Simulation summary

- CaSO3 (space group P-3): r²SCAN bulk modulus 60 GPa
- Sc₄SbS₂ (space group Cmcm): r²SCAN bulk modulus 91 GPa
- 2H-tantalum(IV) selenide: r²SCAN bulk modulus 34 GPa; vs experimental value: TaSe2 (phase not stated): bulk modulus 44 GPa
- Ga₃MgGeN₅ (space group Cmc2₁): r²SCAN bulk modulus 181 GPa
- BiSnRh₃ (space group Pnma): r²SCAN bulk modulus 153 GPa
- disodium ditungstate (space group Cmc2₁): r²SCAN bulk modulus 88 GPa
- perovskite gadolinium nickelate (space group Pnma): r2SCAN+U bulk modulus 184 GPa
- ReIrGa5Si (space group C2/m): r²SCAN bulk modulus 131 GPa
- Sm5Pt2Sb (space group I4/mcm): r²SCAN bulk modulus 67 GPa
- LuInF6 (space group P21/m): r²SCAN bulk modulus 89 GPa
- ZrSi2N4 (space group P-3m1): r²SCAN bulk modulus 99 GPa
- Al₂ZrGe (space group I4/mmm): r²SCAN bulk modulus 114 GPa
- CsLi2TlSiO4 (space group Ima2): PBEsol bulk modulus 50 GPa
- Pd₅LaSi (space group P4/mmm): r²SCAN bulk modulus 138 GPa
- CrAl₂Se₄ (space group C2/m): r2SCAN+rVV10 bulk modulus 36 GPa
- GaZn₂PN₄ (space group I-4): r²SCAN bulk modulus 200 GPa